First-principles data

1. ZrSn3S8 (C2/m, #12), free-standing 2D crystal, 2 layers: rev-vdW-DF2 electron affinity 6.1 eV
2. SnPtS2TeSe, free-standing 2D crystal: PBEsol electron affinity 4.7 eV
3. B1 LiCl(110) slab, 14.3 Å film: PBE electron affinity 1.5 eV
4. BiSbSe2I2 (Pmc2_1, #26), free-standing 2D crystal, 2 layers: HSE06@PBE electron affinity 4.4 eV
5. zinc-blende AlAs(110) slab, 8.1 Å film: PBEsol electron affinity 4.3 eV [expt.: AlAs (zincblende, F-43m): electron affinity 3.5 eV (298 K)]
6. GeZrO4 (Cmmm), (100) surface, 6.5 Å film: PBE electron affinity 6.1 eV
7. HfO2(100) slab (Pca2_1, #29), 7.9 Å film: HSE06@PBE electron affinity 2.4 eV [expt.: HfO2 (phase not stated): electron affinity 2.7 eV]
8. ordered Ga0.75In0.25N(010) slab (Cm, #8), 5.0 Å film: PBE electron affinity 4.6 eV
9. rhombohedral Sb2Se3, free-standing 2D crystal, 2 layers: r2SCAN+D4 electron affinity 4.8 eV [expt.: Sb2Se3 (Pnma): electron affinity 4.15 eV]
10. BiSbSeTe2 (R3m, #160), free-standing 2D crystal, 2 layers: HSE06 (remark: doubtful) electron affinity 4.3 eV
11. CdI2-type MgI2 (P-3m1), sheet, 2 layers: rev-vdW-DF2 electron affinity 2.9 eV
12. Sn3PbO4, neutral Pb-site vacancy in a sheet, 32-atom cell: PBEsol (remark: doubtful) electron affinity 4.4 eV